DFT results

## Ni(PF3)4 on (010)-oriented NiSi with a mixed Ni/Si terminating layer (crystal axes chosen so that b < a < c)
detailed balance with unit sticking on optB88-vdW//rev-vdW-DF2 results
remark: the same calculation in rev-vdW-DF2 missed its lab check on binding energies; the surface itself rearranges
log10 of the desorption rate constant in s⁻¹ at 200 °C: 12.1
log10 of the desorption rate constant in s⁻¹ at 300 °C: 13.0
log10 of the desorption rate constant in s⁻¹ at 400 °C: 13.6

## MoOBr3* on the Si-terminated hexagonal MoSi2(10-11) surface
detailed balance with unit sticking on rev-vdW-DF2 results
remark: this method missed its lab check on binding energies; the surface itself rearranges; some starts fell apart, so it may be short-lived
log10 of the desorption rate constant in s⁻¹ at 200 °C: -16.4
log10 of the desorption rate constant in s⁻¹ at 300 °C: -10.2
log10 of the desorption rate constant in s⁻¹ at 400 °C: -5.8

## Al(dmap)(CH3)2 adsorbed on Al/Ni-terminated NiAl(110), dmap: 1-dimethylamino-2-propoxide
detailed balance with unit sticking on r2SCAN+rVV10//rev-vdW-DF2 results
remark: the same calculation in rev-vdW-DF2 missed its lab check on binding energies
log10 of the desorption rate constant in s⁻¹ at 200 °C: 2.7
log10 of the desorption rate constant in s⁻¹ at 300 °C: 5.4
log10 of the desorption rate constant in s⁻¹ at 400 °C: 7.3

## CH2CHCHCH2 on Ru(0001)
detailed balance with unit sticking on RPBE//rev-vdW-DF2 results
remark: the same calculation in rev-vdW-DF2 missed its lab check on binding energies
log10 of the desorption rate constant in s⁻¹ at 200 °C: 7.2
log10 of the desorption rate constant in s⁻¹ at 300 °C: 9.1
log10 of the desorption rate constant in s⁻¹ at 400 °C: 10.4